| formula | symmetry | system | functional | remark | result |
|---|---|---|---|---|---|
| ordered Ge<sub>0.75</sub>Si<sub>0.25</sub>C | P-6m2, No. 187 | neutral germanium vacancy (site 1 of 2), cell size N<sub>atoms</sub> = 32 | optB88-vdW | doubtful: the moment doesn't fit the electron count, so bands are partly filled on this k-mesh | M<sub>tot</sub> per cell 1.88 Bohr magnetons; max. atomic spin moment m<sub>s</sub> 0.259 Bohr magnetons |
| HgCd<sub>2</sub>Mg<sub>3</sub>S<sub>6</sub> | Cm, No. 8 | neutral cadmium vacancy (site 2 of 2), cell size N<sub>atoms</sub> = 36 | revTPSS | - | M<sub>tot</sub> per cell 2 Bohr magnetons; max. atomic spin moment m<sub>s</sub> 0.227 Bohr magnetons |
| SnAt<sub>2</sub> | - | aluminum dopant on a tin site in a sheet, substituted fraction x = 1/12 | r2SCAN | - | M<sub>tot</sub> per cell 1 Bohr magnetons; max. atomic spin moment m<sub>s</sub> 0.436 Bohr magnetons |
| Ca2Rh3AgO8 | R3m | neutral Ca vacancy (6-fold site), 56-atom cell | HSE12s | - | M<sub>tot</sub> per cell 2 Bohr magnetons; max. atomic spin moment m<sub>s</sub> 0.647 Bohr magnetons |
| ordered Mg<sub>0.75</sub>Hg<sub>0.25</sub>S | Cmmm, No. 65 | neutral mercury vacancy, cell size N<sub>atoms</sub> = 32 | r²SCAN+D3(BJ) | doubtful: the moment doesn't fit the electron count, so bands are partly filled on this k-mesh | M<sub>tot</sub> per cell 0.511 Bohr magnetons; max. atomic spin moment m<sub>s</sub> 0.043 Bohr magnetons |
| alpha-lead(II) oxide | P4/nmm, No. 129 | lutetium dopant on a lead site, substituted fraction x = 1/16 | optB88-vdW | - | M<sub>tot</sub> per cell 0.999 Bohr magnetons; max. atomic spin moment m<sub>s</sub> 0.135 Bohr magnetons |
| NbV2Al | Fm-3m | W substituting for Nb, 1 in 8 | r2SCAN | doubtful: the moment doesn't fit the electron count, so bands are partly filled on this k-mesh | M<sub>tot</sub> per cell 0.853 Bohr magnetons; max. atomic spin moment m<sub>s</sub> 2.036 Bohr magnetons |
| orthorhombic TiI2O7 | Cmc21 | neutral native iodine interstitial, supercell size: 40 atoms | HSE06 | doubtful | M<sub>tot</sub> per cell 0.000 Bohr magnetons; max. atomic spin moment m<sub>s</sub> 0.000 Bohr magnetons |
| Ag<sub>2</sub>KRbTe<sub>2</sub> | P-3m1, No. 164 | cobalt dopant on a silver site, substituted fraction x = 1/8 | AM05 | - | M<sub>tot</sub> per cell 2 Bohr magnetons; max. atomic spin moment m<sub>s</sub> 1.769 Bohr magnetons |
| MgTiF6 | Fm-3m | In substituting for Mg, 1 in 4 | r2SCAN | - | M<sub>tot</sub> per cell 1 Bohr magnetons; max. atomic spin moment m<sub>s</sub> 0.263 Bohr magnetons |
| wurtzite InN | P63mc | Mn substituting for In, 4.17% Mn | r²SCAN+rVV10 | doubtful: the moment doesn't fit the electron count, so bands are partly filled on this k-mesh | M<sub>tot</sub> per cell 3.75 Bohr magnetons; max. atomic spin moment m<sub>s</sub> 3.238 Bohr magnetons |
| Ni<sub>6</sub>PtGe | P-6m2, No. 187 | neutral hydrogen in an interstitial position, cell size N<sub>atoms</sub> = 24 | r2SCAN | doubtful | M<sub>tot</sub> per cell 7.726 Bohr magnetons |
| ordered Sr<sub>0.5</sub>Ca<sub>0.5</sub>O<sub>2</sub> | C2, No. 5 | lanthanum dopant on a calcium site, substituted fraction x = 1/9 | PBEsol | - | M<sub>tot</sub> per cell 1 Bohr magnetons; max. atomic spin moment m<sub>s</sub> 0.462 Bohr magnetons |
| SnIn<sub>2</sub>CaO<sub>6</sub> | R3, No. 146 | neutral indium vacancy (site 1 of 2), cell size N<sub>atoms</sub> = 30 | PBEsol+SOC | - | M<sub>tot</sub> per cell 2.997 Bohr magnetons; largest orbital moment magnitude on any atom 0.002 Bohr magnetons |
| GaRbBr<sub>6</sub> | P1, No. 1 | tellurium dopant on a bromine site (site 3 of 6), substituted fraction x = 1/18 | PBEsol | - | M<sub>tot</sub> per cell 1 Bohr magnetons; max. atomic spin moment m<sub>s</sub> 0.410 Bohr magnetons |
| Zn<sub>3</sub>CdSeTe<sub>3</sub> | R3m, No. 160 | bismuth dopant on a tellurium site (site 3 of 3), substituted fraction x = 1/12 | r²SCAN+rVV10 | doubtful: the moment doesn't fit the electron count, so bands are partly filled on this k-mesh | M<sub>tot</sub> per cell 0.560 Bohr magnetons; max. atomic spin moment m<sub>s</sub> 0.124 Bohr magnetons |
| hexagonal perovskite Nb<sub>4</sub>Ba<sub>5</sub>O<sub>15</sub> | - | calcium dopant on a niobium site (3-fold site), substituted fraction x = 1/4 | r2SCAN | - | M<sub>tot</sub> per cell 3 Bohr magnetons; max. atomic spin moment m<sub>s</sub> 0.957 Bohr magnetons |
| VCsP<sub>2</sub>S<sub>7</sub> | C2, No. 5 | germanium dopant on a phosphorus site, substituted fraction x = 1/6 | optB88-vdW | - | M<sub>tot</sub> per cell 5 Bohr magnetons; max. atomic spin moment m<sub>s</sub> 1.764 Bohr magnetons |
| Ti<sub>2</sub>LaKO<sub>6</sub> | Imm2, No. 44 | nitrogen dopant on an oxygen site (site 2 of 3), substituted fraction x = 1/24 | r²SCAN+D3(BJ)-ATM | - | M<sub>tot</sub> per cell 1 Bohr magnetons; max. atomic spin moment m<sub>s</sub> 0.690 Bohr magnetons |
| MgCu2SiS4 | Pmn21 | Sb substituting for Mg, 1 in 4 | r²SCAN+D4 | - | M<sub>tot</sub> per cell 1 Bohr magnetons; max. atomic spin moment m<sub>s</sub> 0.325 Bohr magnetons |
| La3SbO3 | P-1 | Ge substituting for Sb, 1 in 4 | r²SCAN+D3(BJ) | doubtful | M<sub>tot</sub> per cell 0.333 Bohr magnetons; max. atomic spin moment m<sub>s</sub> 0.116 Bohr magnetons |
| Bi<sub>2</sub>MnGeS<sub>6</sub> | R3, No. 146 | neutral manganese-on-bismuth antisite (site 2 of 2), cell size N<sub>atoms</sub> = 30 | rMS-RPBEl | not the ground state; doubtful: the moment doesn't fit the electron count, so bands are partly filled on this k-mesh | M<sub>tot</sub> per cell 15.12 Bohr magnetons; max. atomic spin moment m<sub>s</sub> 4.265 Bohr magnetons |
| Zn<sub>2</sub>Si<sub>2</sub>As<sub>3</sub>Sb | C2, No. 5 | tin dopant on an antimony site, substituted fraction x = 1/4 | LDA | doubtful | M<sub>tot</sub> per cell 0.000 Bohr magnetons; max. atomic spin moment m<sub>s</sub> 0.000 Bohr magnetons |
| B-niobium pentoxide | - | rhodium dopant on a niobium site, substituted fraction x = 1/8 | PBEsol | - | M<sub>tot</sub> per cell 2 Bohr magnetons; max. atomic spin moment m<sub>s</sub> 0.735 Bohr magnetons |
| Bi<sub>2</sub>PdSrO<sub>6</sub> | R3, No. 146 | copper dopant on a palladium site, substituted fraction x = 1/4 | r2SCAN | - | M<sub>tot</sub> per cell 3 Bohr magnetons; max. atomic spin moment m<sub>s</sub> 0.980 Bohr magnetons |
| ordered Ge<sub>0.5</sub>Si<sub>0.5</sub>O<sub>2</sub> | I-4, No. 82 | gallium dopant on a germanium site, substituted fraction x = 1/5 | r2SCAN | - | M<sub>tot</sub> per cell 1 Bohr magnetons; max. atomic spin moment m<sub>s</sub> 0.151 Bohr magnetons |
| ordered Sc<sub>0.5</sub>Al<sub>0.5</sub>N | Pmc2<sub>1</sub>, No. 26 | mercury dopant on an aluminum site, substituted fraction x = 1/8 | LDA | doubtful: the moment doesn't fit the electron count, so bands are partly filled on this k-mesh | M<sub>tot</sub> per cell 0.652 Bohr magnetons; max. atomic spin moment m<sub>s</sub> 0.134 Bohr magnetons |
| In4P3As | P-4m2 | neutral In vacancy (next to 4 P), 32-atom cell | LDA | doubtful | M<sub>tot</sub> per cell 0.003 Bohr magnetons; max. atomic spin moment m<sub>s</sub> 0.000 Bohr magnetons |
| Al<sub>3</sub>In<sub>2</sub>Sc<sub>3</sub>N<sub>8</sub> | P2/m, No. 10 | neutral nitrogen self-interstitial, cell size N<sub>atoms</sub> = 32 | r²SCAN+rVV10 | - | M<sub>tot</sub> per cell 1 Bohr magnetons; max. atomic spin moment m<sub>s</sub> 0.218 Bohr magnetons |
| hafnium oxide | P4<sub>2</sub>/nmc, No. 137 | rhodium dopant on a hafnium site, substituted fraction x = 1/8 | mTASK | - | M<sub>tot</sub> per cell 1.002 Bohr magnetons; max. atomic spin moment m<sub>s</sub> 0.759 Bohr magnetons |
| Ga<sub>2</sub>HgS<sub>2</sub>Se<sub>2</sub> | C2, No. 5 | gold dopant on a mercury site, substituted fraction x = 1/5 | r2SCAN | - | M<sub>tot</sub> per cell 1 Bohr magnetons; max. atomic spin moment m<sub>s</sub> 0.247 Bohr magnetons |
| cubic SrTiO3 | Pm-3m | Gd substituting for Ti, 25% Gd | optB86b-vdW+U | doubtful | M<sub>tot</sub> per cell 6.129 Bohr magnetons; max. atomic spin moment m<sub>s</sub> 6.791 Bohr magnetons |